DFT results

Formula  Symmetry  Theory  Wavenumber of the most intense infrared band (HSE06) [1/cm]  HSE06 IIR of the most intense line [km/mol per formula unit]  Volume-normalised total infrared band strength at the HSE06 level [km/mol per Å³]  Fraction of the total IR intensity in the strongest line (HSE06) [%]  Highest Γ-point phonon frequency without LO–TO splitting (HSE06) [1/cm]
CaAl2O4  P2_1/m  DFT-HSE06  482  1497  72.59  29  751